crystal & space group & system & functional & remark & result \\
\hline
In₃P₂As & C2, monoclinic & (100) surface plane, 18.9 Å film & HSE06 & - & CBM depth below vacuum 4.04 eV \\
Nb4WSe10 & Cm & neutral Se vacancy (site 3 of 10), 45-atom cell, from the pure elements & r2SCAN & doubtful: it includes the strain energy of another functional's geometry & formation energy 3.65 eV \\
L21 CeCu₂In & - & (110) surface plane, 9.4 Å film & PBEsol & - & spin polarization P close to the Fermi level 40.34 %; largest single-site spin moment (m_max) 0.762 Bohr magnetons \\
Ca₃NSb & P6₃/mmc, hexagonal & - & MS2 & - & theoretical max. energy gap near EF 0.718 eV; theoretical HOMO-LUMO gap 0.718 eV \\
RaTe & Fm-3m & - & PET-MAD-S 1.6 (machine-learned potential) & - & formation energy per atom -1.85 eV atom⁻¹ \\
Y₂RhSi₃ & P6₃/mmc, hexagonal & Zr-for-Y substitution (next to 12 Si), 1 in 8 & r2SCAN+SOC & - & substitution energy E_sub 0.60 eV \\
lanthanum yttriate & P-6m2, hexagonal & Sr-for-La substitution, 1 in 6 & WC & doubtful: it includes the strain energy of another functional's geometry & substitution energy E_sub 2.75 eV \\
MgCr₂Te₄ & Fd-3m, cubic & neutral Mg antisite on the Cr site, 28-atom cell & r2SCAN+rVV10 & doubtful: the moment doesn't fit the electron count, so bands are partly filled on this k-mesh & total magnetization of the cell 20.33 Bohr magnetons; largest single-site spin moment (m_max) 3.309 Bohr magnetons \\